Simulation summary

| formula | space group | theory | E<sub>f</sub> [eV per atom] | experiment |
|---|---|---|---|---|
| InCl3 | Cmcm | r²SCAN | -1.30 | InCl3 (C2/m): formation enthalpy = -128.4 kcal/mol (298 K) |
| tetragonal As4 Mg1 Si2 Zn1 | I-4 | r²SCAN | -0.34 | - |
| monoclinic Ag1 Cu1 Se2 | P2<sub>1</sub>/c | r²SCAN | -0.08 | - |
| rhombohedral platinum monoboride | R-3m | r²SCAN | -0.20 | - |
| monoclinic Au6 Mg3 Zn1 | P2<sub>1</sub>/m | r²SCAN | -0.45 | - |
| orthorhombic Au1 Er1 Se3 Sr1 | Cmcm | r2SCAN+rVV10 | -1.68 | - |
| rhombohedral Hf3 N4 Zr1 | R-3m | r²SCAN | -1.90 | - |
| monoclinic potassium molybdate | C2/m | HSE06 | -2.12 | formation enthalpy = -1497.9 kJ/mol, or -2.2178 eV/atom |